crystal  symmetry  functional  remark  CBM effective mass [mₑ]
AuGaSSe  I2₁2₁2₁  HISS  -  0.12
MgCd6Se6Te  R3m  DFT (LDA)  -  0.05
CsKNa₃H₅  Cm  DFT-r2SCAN  -  0.72
Sn₂GeSiO₈  Cmmm  DFT-r2SCAN  -  0.26
RbNaIn₂Br₄  P2/m  EV93  -  0.47
Rb₃K₃OS₂  Fmm2  BEEF-vdW  -  0.34
MgCdZn₂Te₄  Amm2  DFT-r2SCAN  -  0.12
YScInN₃  P3m1  DFT-r2SCAN  -  0.49
Zn₅S₄Se  Cm  DFT-HSE06  -  0.18
MgCdZn₂Se₄  Amm2  DFT (LDA)  -  0.10
tricalcium tungstate (Ca₃WO₆)  C2/m  DFT (LDA)  doubtful  1.08
YSc₂InN₄  Pmmm  WC  -  0.27